Calculated properties

1. TiSnF6 [C2/m]: r2SCAN shifted to the HSE06 gap refractive index at long wavelengths 1.67, electronic permittivity 2.77, refractive index at 589 nm 1.71, birefringence at long wavelengths 0.011, birefringence at 589 nm 0.017, Abbe number 20